Calculated properties

crystal  symmetry  theory  result
Sr2SiB2O7  P-421m  r2SCAN  shear modulus G 85 GPa; Young's modulus E 213 GPa
tetragonal IrCoFe2  No. 123  r2SCAN  magnetization M 2.29 μ_B/atom